First-principles data

YSc2ZrAs4 (P2/m) by DFT (r2SCAN) -> mean Bader charge (Y) 1.76 e, mean Bader charge (Sc) 1.66 e, mean Bader charge (Zr) 1.77 e, mean Bader charge (As) -1.72 e
tetragonal Mn2CaSi2C (P4/mmm) by DFT (r2SCAN) -> mean Bader charge (Ca) 1.38 e, mean Bader charge (Mn) 0.65 e, mean Bader charge (Si) -0.69 e, mean Bader charge (C) -1.31 e
Rb2NaLiS2 (Ibam) by r2SCAN+rVV10 -> mean Bader charge (Rb) 0.76 e, mean Bader charge (Na) 0.82 e, mean Bader charge (Li) 0.88 e, mean Bader charge (S) -1.61 e
orthorhombic Ca-Au-Hg compound Ca2Au2Hg3 (Cmmm) by DFT (r2SCAN) -> mean Bader charge (Ca) 1.44 e, mean Bader charge (Au) -0.98 e, mean Bader charge (Hg) -0.31 e
trigonal lanthanum hafnium nickel silicide (LaHfNi2Si2) (P-3m1) by DFT (r2SCAN) -> mean Bader charge (La) 1.49 e, mean Bader charge (Hf) 1.65 e, mean Bader charge (Ni) -0.77 e, mean Bader charge (Si) -0.80 e
orthorhombic lanthanum aluminum germanide (La2Al3Ge4) (Cmce) by DFT (r2SCAN) -> mean Bader charge (La) 1.42 e, mean Bader charge (Al) 1.33 e, mean Bader charge (Ge) -1.70 e
orthorhombic vanadium ruthenium germanide (V2RuGe) (Ama2) by DFT (r2SCAN) -> mean Bader charge (V) 0.81 e, mean Bader charge (Ru) -0.89 e, mean Bader charge (Ge) -0.73 e
rhombohedral calcium magnesium manganese oxide (Ca3MgMnO6) (R-3c) by r2SCAN+U -> mean Bader charge (Ca) 1.58 e, mean Bader charge (Mg) 1.74 e, mean Bader charge (Mn) 1.93 e, mean Bader charge (O) -1.40 e
monoclinic La4N2Te2S (C2/m) by r2SCAN+rVV10 -> mean Bader charge (La) 1.81 e, mean Bader charge (N) -1.67 e, mean Bader charge (Te) -1.28 e, mean Bader charge (S) -1.35 e
hexagonal La-Pd-Pt-Pb compound La3PdPt2Pb3 (P-62m) by DFT (r2SCAN) -> mean Bader charge (La) 1.52 e, mean Bader charge (Pd) -0.77 e, mean Bader charge (Pt) -1.51 e, mean Bader charge (Pb) -0.26 e
tetragonal Co-Ga-Al compound Co3GaAl2 (P4/mmm) by DFT (r2SCAN) -> mean Bader charge (Co) -1.43 e, mean Bader charge (Ga) 0.26 e, mean Bader charge (Al) 2.02 e
orthorhombic palladium aluminum antimonide (Pd4AlSb) (Pnma) by DFT (r2SCAN) -> mean Bader charge (Pd) -0.60 e, mean Bader charge (Al) 1.91 e, mean Bader charge (Sb) 0.51 e
Mn2Co2NiRhGa2 (P-4m2) by DFT (r2SCAN) -> mean Bader charge (Mn) 0.64 e, mean Bader charge (Co) -0.22 e, mean Bader charge (Ni) -0.50 e, mean Bader charge (Rh) -0.94 e, mean Bader charge (Ga) 0.29 e
orthorhombic In (Cmce) by DFT (r2SCAN) -> mean Bader charge (In) 0.00 e
monoclinic calcium indium germanide (Ca4In3Ge4) (C2/m) by DFT (r2SCAN) -> mean Bader charge (Ca) 1.36 e, mean Bader charge (In) -0.15 e, mean Bader charge (Ge) -1.25 e
rhombohedral barium hafnium titanium selenide (Ba2HfTiSe6) (R-3m) by r2SCAN+rVV10 -> mean Bader charge (Ba) 1.54 e, mean Bader charge (Hf) 2.05 e, mean Bader charge (Ti) 1.74 e, mean Bader charge (Se) -1.14 e